DFT results

Task: estimate the HSE06 result for interstitial Ar in Al2SbAs (P-4m2) (an ordered alloy).
Answer: distance from the Ar atom to its nearest neighbour, As (charge +2) 2.78 Å